| compound | functional | interface dipole [eV] |
|---|---|---|
| PbBi2Te4/Bi2Te3 vdW heterojunction | r2SCAN+rVV10 | -0.01 |
| Fm-3m Au(110) on Ia-3d Y3Al5O12(110) | r2SCAN+rVV10 | 0.34 |
| P63/mmc Zr(0001) on Cc Ga2S3(010) | r2SCAN+rVV10 | -1.06 |
| Bi2Te3/InSe vdW heterojunction | r2SCAN+rVV10 | -0.019 |
| film of Cu6Sn5(100) (C2/c) on SiO2(100) (I-42d) | r2SCAN+rVV10 | -0.54 |
| film of NbP(001) (I41md) on BaAgSb(10-10) (P63/mmc) | r2SCAN+rVV10 | 0.89 |
| film of BaTiO3(100) (P4mm) on HfO2(001) (P42/nmc) | r2SCAN+rVV10 | -0.62 |
| film of TaP(001) (I41md) on GeTe(100) (Fm-3m) | r2SCAN+rVV10 | 0.20 |
| P-4m2 AlInP2(001) [zincblende (100)] on F-43m GaAs(100), fit 2 | r2SCAN+rVV10 | 0.15 |
| film of BaTiO3(100) (Amm2) on Ca4Al6O13(100) (I-43m) | r2SCAN+rVV10 | 1.55 |
| Cm B4C(010) on Pnma ThS2(100) | r2SCAN+rVV10 | -0.50 |
| film of BiFeO3(11-20) (R3c) on SiGe(110) (F-43m) | r2SCAN+rVV10 | -1.43 |
| film of Cu6Sn5(001) (C2/c) on Ca2Ta2O7(110) (Fd-3m) | r2SCAN+rVV10 | 0.91 |
| film of ZnGeP2(101) (I-42d) on CuGaS2(101) (I-42d), fit 2 | r2SCAN+rVV10 | -0.31 |
| film of B(10-11) (R-3m) on Si2N2O(010) (Cmc21) | r2SCAN+rVV10 | 1.34 |
| film of SrCu2O2(100) (I41/amd) on HfO2(010) (Pbca) | r2SCAN+rVV10 | -3.02 |
| P4mm BaTiO3(100) on P42/nmc ZrO2(001) | r2SCAN+rVV10 | -0.49 |
| film of GeTe(11-20) (R3m) on KBr(100) (Fm-3m) | r2SCAN+rVV10 | 0.39 |
| BiOBr/BiTeCl vdW heterojunction | r2SCAN+rVV10 | -0.005 |
| I4/mmm Ca4P2O(001) on R3m Ga3PO7(11-20) | r2SCAN+rVV10 | -0.41 |
| film of ZnSnP2(101) (I-42d) on ZnGeP2(101) (I-42d) | r2SCAN+rVV10 | -0.37 |
| film of InSe(0001) (P-6m2) on BAs(111)B (F-43m) | r2SCAN+rVV10 | -0.21 |
| film of Al2O3(100) (C2/m) on NbBO4(110) (I41/amd) | r2SCAN+rVV10 | -0.26 |
| P-62m TaN(11-20) on Pnnm PtO2(110) | r2SCAN+rVV10 | -2.04 |